We ran a photodiode's simulation (drift-diffusion, with HSE06's gap and AMSET on r²SCAN's bands) on GaGeAsSe [P63mc] (wavelength: 580, thickness: 500, diameter: 5, bias: 0, gap: HSE06, bands: semilocal) and found that its photodetector bandwidth is 38.08 GHz, its photodiode quantum efficiency (QE) at 580 nm is 52 %, its bandwidth-efficiency product (BEP) is 19.73 GHz and its photocurrent density at saturation is 6489.1 A/cm².
When ZnGa2SiAs4 [I-42m] (wavelength: 681, thickness: 600, diameter: 5, bias: 1.2, gap: HSE06, bands: hse06) is calculated with a photodiode's simulation (drift-diffusion, with HSE06's gap and carriers and r²SCAN's spectrum), the photodetector bandwidth is 79.68 GHz, the photodiode quantum efficiency (QE) at 681 nm is 67 %, the bandwidth-efficiency product (BEP) is 53.74 GHz and the photocurrent density at saturation is 39518.7 A/cm².
When InSbSe [Pnma] (wavelength: 980, thickness: 1000, diameter: 20, bias: 1, gap: HSE06, bands: hse06) is calculated with a photodiode's simulation (drift-diffusion, with HSE06's gap and carriers and r²SCAN+rVV10's spectrum) (remark: for evenly absorbed light, since the calculation absorbs none), the photodetector bandwidth is 8.30 GHz and the photocurrent density at saturation is 1133.0 A/cm².
We ran a photodiode's simulation (drift-diffusion, with HSE06's gap and AMSET on r²SCAN's bands) on Ca2Ga2O5 [Pbcm] and found that its photodetector bandwidth is 6.15 GHz, its bandwidth-efficiency product (BEP) is 6.15 GHz, its photocurrent density at saturation is 745.8 A/cm² and its photodiode quantum efficiency (QE) at 248 nm is 100 %.
We ran a photodiode's simulation (drift-diffusion, with HSE06's gap and AMSET on r²SCAN's bands) on BiMgSeI3 [P3m1] (wavelength: 530, thickness: 500, diameter: 5, bias: 0, gap: HSE06, bands: semilocal) and found that its photodetector bandwidth is 1.22 GHz, its photodiode quantum efficiency (QE) at 530 nm is 100 %, its bandwidth-efficiency product (BEP) is 1.22 GHz and its photocurrent density at saturation is 108.4 A/cm².
When ScSbO4 [P2/c] (wavelength: 193, thickness: 2000, diameter: 80, bias: 5, gap: HSE06, bands: semilocal) is calculated with a photodiode's simulation (drift-diffusion, with HSE06's gap and AMSET on r²SCAN's bands), the photodetector bandwidth is 5.49 GHz, the photodiode quantum efficiency (QE) at 193 nm is 100 %, the bandwidth-efficiency product (BEP) is 5.49 GHz and the photocurrent density at saturation is 600.6 A/cm².
We ran a photodiode's simulation (drift-diffusion, with HSE06's gap and AMSET on r²SCAN's bands) on BaGe2PN5 [P212121] (wavelength: 205, thickness: 2000, diameter: 50, bias: 3, gap: HSE06, bands: semilocal) and found that its photodetector bandwidth is 5.38 GHz, its photodiode quantum efficiency (QE) at 205 nm is 100 %, its bandwidth-efficiency product (BEP) is 5.38 GHz and its photocurrent density at saturation is 350.9 A/cm².
We ran a photodiode's simulation (drift-diffusion, with HSE06's gap and AMSET on r²SCAN's bands) on rhombohedral Al4C3 [R-3m] (wavelength: 355, thickness: 2000, diameter: 50, bias: 3, gap: HSE06, bands: semilocal) and found that its photodetector bandwidth is 2.63 GHz, its photodiode quantum efficiency (QE) at 355 nm is 51 %, its bandwidth-efficiency product (BEP) is 1.34 GHz and its photocurrent density at saturation is 523.2 A/cm².
When LaGaSnO5 [Pbam] (wavelength: 193, thickness: 1200, diameter: 40, bias: 3, gap: HSE06, bands: semilocal) is calculated with a photodiode's simulation (drift-diffusion, with HSE06's gap and AMSET on r²SCAN's bands), the photodetector bandwidth is 13.41 GHz, the photodiode quantum efficiency (QE) at 193 nm is 100 %, the bandwidth-efficiency product (BEP) is 13.41 GHz and the photocurrent density at saturation is 1936.9 A/cm².
When TlMg2SbO6 [P-1] is calculated with a photodiode's simulation (drift-diffusion, with HSE06's gap and AMSET on r²SCAN's bands), the photodetector bandwidth is 14.67 GHz, the bandwidth-efficiency product (BEP) is 14.67 GHz, the photocurrent density at saturation is 1469.3 A/cm² and the photodiode quantum efficiency (QE) at 266 nm is 100 %.
We ran a photodiode's simulation (drift-diffusion, with HSE06's gap and AMSET on r²SCAN's bands) on Y2TeO6 [P321] (wavelength: 193, thickness: 1000, diameter: 30, bias: 2, gap: HSE06, bands: semilocal) and found that its photodetector bandwidth is 5.22 GHz, its photodiode quantum efficiency (QE) at 193 nm is 100 %, its bandwidth-efficiency product (BEP) is 5.22 GHz and its photocurrent density at saturation is 909.3 A/cm².
We ran a photodiode's simulation (drift-diffusion from r²SCAN and HSE06, with an input set by hand) on BaSn2O5 [Pbam] (wavelength: 266, thickness: 1000, diameter: 30, bias: 2, gap: HSE06, bands: semilocal, hole mobility: 0.75) (remark: with an input set by hand) and found that its photodetector bandwidth is 16.34 GHz, its photodiode quantum efficiency (QE) at 266 nm is 100 %, its bandwidth-efficiency product (BEP) is 16.33 GHz and its photocurrent density at saturation is 922.1 A/cm².
We ran a photodiode's simulation (drift-diffusion, with HSE06's gap and carriers and r²SCAN's spectrum) on MgAs4 [P21/c] (wavelength: 850, thickness: 600, diameter: 5, bias: 1.2, gap: HSE06, bands: hse06) and found that its photodetector bandwidth is 32.43 GHz, its photodiode quantum efficiency (QE) at 850 nm is 64 %, its bandwidth-efficiency product (BEP) is 20.67 GHz and its photocurrent density at saturation is 10492.8 A/cm².
When Zn4Ga5Al3O16 [R-3m] (wavelength: 213, thickness: 1000, diameter: 30, bias: 2, gap: HSE06, bands: hse06) is calculated with a photodiode's simulation (drift-diffusion, with HSE06's gap and carriers and r²SCAN's spectrum), the photodetector bandwidth is 30.28 GHz, the photodiode quantum efficiency (QE) at 213 nm is 100 %, the bandwidth-efficiency product (BEP) is 30.28 GHz and the photocurrent density at saturation is 4371.8 A/cm².
We ran a photodiode's simulation (drift-diffusion, with HSE06's gap and AMSET on r²SCAN's bands) on Hf2ZrO3N2 [Cmcm] (wavelength: 248, thickness: 2000, diameter: 50, bias: 3, gap: HSE06, bands: semilocal) and found that its photodetector bandwidth is 3.96 GHz, its photodiode quantum efficiency (QE) at 248 nm is 100 %, its bandwidth-efficiency product (BEP) is 3.96 GHz and its photocurrent density at saturation is 441.1 A/cm².
We ran a photodiode's simulation (drift-diffusion, with HSE06's gap and carriers and r²SCAN+rVV10's spectrum) on AlGeTe [R-3m] (wavelength: 940, thickness: 800, diameter: 10, bias: 2.8, gap: HSE06, bands: hse06) and found that its photodetector bandwidth is 64.16 GHz, its photodiode quantum efficiency (QE) at 940 nm is 10 %, its bandwidth-efficiency product (BEP) is 6.11 GHz and its photocurrent density at saturation is 18628.9 A/cm².
We ran a photodiode's simulation (drift-diffusion from r²SCAN and HSE06, with an input set by hand) on Ruddlesden-Popper dibarium stannate (wavelength: 248, thickness: 2000, diameter: 50, bias: 3, gap: HSE06, bands: semilocal, shift: 0.19) (remark: with an input set by hand) and found that its photodetector bandwidth is 0.74 GHz, its photodiode quantum efficiency (QE) at 248 nm is 83 %, its bandwidth-efficiency product (BEP) is 0.61 GHz and its photocurrent density at saturation is 356.0 A/cm².
We ran a photodiode's simulation (drift-diffusion, with HSE06's gap and carriers and r²SCAN's spectrum) on chalcopyrite MgGeSb2 (wavelength: 850, thickness: 1000, diameter: 20, bias: 1, gap: HSE06, bands: hse06) and found that its photodetector bandwidth is 44.42 GHz, its photodiode quantum efficiency (QE) at 850 nm is 100 %, its bandwidth-efficiency product (BEP) is 44.41 GHz and its photocurrent density at saturation is 3071.4 A/cm².
When chalcopyrite CuBSe2 [I-42d] (wavelength: 355, thickness: 2000, diameter: 80, bias: 5, gap: HSE06, bands: semilocal) is calculated with a photodiode's simulation (drift-diffusion, with HSE06's gap and AMSET on r²SCAN's bands), the photodetector bandwidth is 10.20 GHz, the photodiode quantum efficiency (QE) at 355 nm is 100 %, the bandwidth-efficiency product (BEP) is 10.20 GHz and the photocurrent density at saturation is 773.8 A/cm².
When ZnGaAsS [Pmm2] (wavelength: 530, thickness: 600, diameter: 10, bias: 0.5, gap: HSE06, bands: semilocal) is calculated with a photodiode's simulation (drift-diffusion, with HSE06's gap and AMSET on r²SCAN's bands), the photodetector bandwidth is 68.32 GHz, the photodiode quantum efficiency (QE) at 530 nm is 80 %, the bandwidth-efficiency product (BEP) is 54.64 GHz and the photocurrent density at saturation is 12089.0 A/cm².
We ran a photodiode's simulation (drift-diffusion, with HSE06's gap and AMSET on r²SCAN's bands) on MgSnN2 (magnesium tin nitride) [Pbam] (wavelength: 470, thickness: 500, diameter: 20, bias: 1.2, gap: HSE06, bands: semilocal) and found that its photodetector bandwidth is 45.55 GHz, its photodiode quantum efficiency (QE) at 470 nm is 96 %, its bandwidth-efficiency product (BEP) is 43.53 GHz and its photocurrent density at saturation is 9702.5 A/cm².
We ran a photodiode's simulation (drift-diffusion, with HSE06's gap and AMSET on r²SCAN's bands) on orthorhombic BiSbSe3 and found that its photodetector bandwidth is 5.08 GHz, its bandwidth-efficiency product (BEP) is 5.08 GHz, its photocurrent density at saturation is 2806.2 A/cm² and its photodiode quantum efficiency (QE) at 470 nm is 100 %.
We ran a photodiode's simulation (drift-diffusion from r²SCAN and HSE06, with an input set by hand) on SrLaGaSnO6 [P21] (wavelength: 248, thickness: 2000, diameter: 50, bias: 3, gap: HSE06, bands: semilocal, shift: 0.2) (remark: with an input set by hand) and found that its photodetector bandwidth is 4.48 GHz, its photodiode quantum efficiency (QE) at 248 nm is 100 %, its bandwidth-efficiency product (BEP) is 4.47 GHz and its photocurrent density at saturation is 784.3 A/cm².
We ran a photodiode's simulation (drift-diffusion from r²SCAN and HSE06, with an input set by hand) on LuYGaSbO7 [C2/c] (wavelength: 248, thickness: 2000, diameter: 50, bias: 3, gap: HSE06, bands: semilocal, hole mobility: 2.5) (remark: with an input set by hand) and found that its photodetector bandwidth is 3.82 GHz, its photodiode quantum efficiency (QE) at 248 nm is 99 %, its bandwidth-efficiency product (BEP) is 3.78 GHz and its photocurrent density at saturation is 378.2 A/cm².